{"formula": "CuMgSe2", "sg": "R3m", "case": "-2% uniaxial strain along [0001]", "xc": "RPBE", "N(E) within ~0.2 eV of EF [states/eV per atom]": 0.739, "mean Fermi velocity ⟨vF⟩ [10⁵ m/s]": 2.993, "strain energy [meV per atom]": 1.260, "σ (uniaxial, tension positive) [GPa]": -0.910}
{"formula": "delta-NTa", "xc": "LAK", "remark": "without LO-TO splitting", "ω_max(Γ) [1/cm]": 375}
{"formula": "CaMn2Pb2", "sg": "I4/mmm", "case": "spins alternating (001) planes", "xc": "DFT-PBE", "N(E) within ~0.4 eV of EF [states/eV per atom]": 0.749, "largest single-site spin moment (m_max) [μB]": 3.632, "total energy relative to the ferromagnetically initialized calculation [meV per Mn atom]": -24.12}
{"formula": "Bi2Se3", "case": "two-dimensional (2D) nanosheet", "xc": "HSE06@PBE", "theoretical energy gap [eV]": 1.7}
{"formula": "wurtzite GaSb", "case": "-1% biaxial strain in the (0001) plane", "xc": "PET-OMAD-S+D3(BJ) (machine-learned potential)", "lowest q = 0 optical phonon frequency ν_opt (minus sign if imaginary) [1/cm]": 35.81}
{"formula": "CoCuMg14O16", "sg": "P4/mmm", "xc": "DFT (LDA)", "remark": "doubtful", "N(E) within ~0.4 eV of EF [states/eV per atom]": 0.119, "degree of spin polarisation around EF [%]": -7.44}
{"formula": "MgZnO2", "sg": "R-3m", "xc": "WC", "atomic volume [Å3/atom]": 10}
{"formula": "Se5Te4", "sg": "P1", "case": "P1 order with 67% unlike pairs", "xc": "DFT-PBEsol", "remark": "doubtful: the gap is so narrow that the bands may be crossed or inverted", "theoretical energy gap [eV]": 0.1}